orthorhombic Ag3SeF8 (C222) was studied in r²SCAN, where its d ln μ/d ln V of the magnetic moment μ equals 0.22 and its bulk modulus equals 22.7 GPa.